- InAl7N8 in #8, vanadium replacing Al, chemically ordered alloy, 4b site, 4 N neighbors, mean bond length 1.90 Å: r²SCAN V local moment for q = -1 (PAW sphere) 2.34 Bohr magnetons